Simulation summary

HgSnSeTe (P63mc), at 4.5 GPa
functional: rev-vdW-DF2
volume: 28.7 Å³ per atom

tetragonal Rb2TeO2F4 (I4/m, no. 87), -1.5% uniaxial strain along [100]
functional: HSE06
lattice constant c: 10.04 Å
density: 3.766 g/cm³
mean distance to the nearest neighbour: 2.123 Å
shortest distance from Te to its first shell of neighbours: 1.801 Å
longest distance from Te to its first shell of neighbours: 1.935 Å
mean transverse strain: 0.444 %